Computed values

## Mo0.5W0.5Se2/WSSe van der Waals heterostructure
r²SCAN+rVV10 with HSE06 band edges results
conduction band discontinuity ΔEc (positive if higher in Mo0.5W0.5Se2): -0.339 eV

## GeH/ZrNCl van der Waals heterostructure
r²SCAN+rVV10 with HSE06 band edges results
conduction band discontinuity ΔEc (positive if higher in GeH): 1.35 eV

## BN/WTeS van der Waals heterostructure
r²SCAN+rVV10 with HSE06 band edges results
conduction band discontinuity ΔEc (positive if higher in BN): 3.35 eV

## InSe/Mo0.5W0.5S2 van der Waals heterostructure
r²SCAN+rVV10 with HSE06 band edges results
conduction band discontinuity ΔEc (positive if higher in InSe): -0.0305 eV

## GaS/GeSe van der Waals heterostructure
r²SCAN+rVV10 with HSE06 band edges results
conduction band discontinuity ΔEc (positive if higher in GaS): -0.344 eV

## PtSTe on GaSe
r²SCAN+rVV10 with HSE06 band edges results
conduction band discontinuity ΔEc (positive if higher in PtSTe): -0.385 eV

## MoSSe on WSi2N4
r²SCAN+rVV10 with HSE06 band edges results
conduction band discontinuity ΔEc (positive if higher in MoSSe): -0.654 eV

## CaFI/arsenene van der Waals heterostructure
r²SCAN+rVV10 with HSE06 band edges results
conduction band discontinuity ΔEc (positive if higher in CaFI): 1.73 eV

## TiNBr/PtSe2 van der Waals heterostructure
r²SCAN+rVV10 with HSE06 band edges results
conduction band discontinuity ΔEc (positive if higher in TiNBr): -1.24 eV

## PtS2/HgI2 van der Waals heterostructure
r²SCAN+rVV10 with HSE06 band edges results
conduction band discontinuity ΔEc (positive if higher in PtS2): -0.364 eV

## WSTe/ZrNI van der Waals heterostructure
r²SCAN+rVV10 with HSE06 band edges results
remark: unreliable, as it has next to no gap
conduction band discontinuity ΔEc (positive if higher in WSTe): 1.18 eV

## In2Se3-oct/ZrSeS van der Waals heterostructure
r²SCAN+rVV10 with HSE06 band edges results
conduction band discontinuity ΔEc (positive if higher in In2Se3-oct): -0.529 eV

## WS2/Mo0.25W0.75Se2 van der Waals heterostructure
r²SCAN+rVV10 with HSE06 band edges results
conduction band discontinuity ΔEc (positive if higher in WS2): -0.191 eV

## InOBr/SnS2 van der Waals heterostructure
r²SCAN+rVV10 with HSE06 band edges results
conduction band discontinuity ΔEc (positive if higher in InOBr): 0.619 eV

## SnS2/GaSe van der Waals heterostructure
r²SCAN+rVV10 with HSE06 band edges results
conduction band discontinuity ΔEc (positive if higher in SnS2): -1.55 eV

## CaI2/InSe van der Waals heterostructure
r²SCAN+rVV10 with HSE06 band edges results
conduction band discontinuity ΔEc (positive if higher in CaI2): 1.65 eV

## MoSeS/SnS2 van der Waals heterostructure
r²SCAN+rVV10 with HSE06 band edges results
conduction band discontinuity ΔEc (positive if higher in MoSeS): 0.556 eV

## PtTe2/GeSe van der Waals heterostructure
r²SCAN+rVV10 with HSE06 band edges results
conduction band discontinuity ΔEc (positive if higher in PtTe2): -0.727 eV

## Mo0.25W0.75Se2 on InSe
r²SCAN+rVV10 with HSE06 band edges results
conduction band discontinuity ΔEc (positive if higher in Mo0.25W0.75Se2): 0.438 eV

## ZrSSe/WSe2 van der Waals heterostructure
r²SCAN+rVV10 with HSE06 band edges results
conduction band discontinuity ΔEc (positive if higher in ZrSSe): -1.37 eV

## WSeS on Mo0.75W0.25Se2
r²SCAN+rVV10 with HSE06 band edges results
conduction band discontinuity ΔEc (positive if higher in WSeS): -0.230 eV

## InOCl/PdS2 van der Waals heterostructure
r²SCAN+rVV10 with HSE06 band edges results
conduction band discontinuity ΔEc (positive if higher in InOCl): -0.489 eV

## WS2/HfNI van der Waals heterostructure
r²SCAN+rVV10 with HSE06 band edges results
conduction band discontinuity ΔEc (positive if higher in WS2): 0.0623 eV

## WSi2N4 on CdI2
r²SCAN+rVV10 with HSE06 band edges results
conduction band discontinuity ΔEc (positive if higher in WSi2N4): 0.579 eV

## BN/MoS2 van der Waals heterostructure
r²SCAN+rVV10 with HSE06 band edges results
conduction band discontinuity ΔEc (positive if higher in BN): 3.11 eV

## MgI2/MoS2 van der Waals heterostructure
r²SCAN+rVV10 with HSE06 band edges results
conduction band discontinuity ΔEc (positive if higher in MgI2): 1.66 eV

## MoTe2/HfNCl van der Waals heterostructure
r²SCAN+rVV10 with HSE06 band edges results
conduction band discontinuity ΔEc (positive if higher in MoTe2): 0.442 eV

## YOBr/GeSe van der Waals heterostructure
r²SCAN+rVV10 with HSE06 band edges results
conduction band discontinuity ΔEc (positive if higher in YOBr): 0.991 eV

## PbI2/GaSe van der Waals heterostructure
r²SCAN+rVV10 with HSE06 band edges results
conduction band discontinuity ΔEc (positive if higher in PbI2): -0.897 eV

## MgAl2Se4/ZrSe3 van der Waals heterostructure
r²SCAN+rVV10 with HSE06 band edges results
conduction band discontinuity ΔEc (positive if higher in MgAl2Se4): 1.31 eV

## WSeTe on ZrS2
r²SCAN+rVV10 with HSE06 band edges results
remark: unreliable, as it has next to no gap
conduction band discontinuity ΔEc (positive if higher in WSeTe): 1.32 eV

## ZrNI on MoSSe
r²SCAN+rVV10 with HSE06 band edges results
conduction band discontinuity ΔEc (positive if higher in ZrNI): -0.582 eV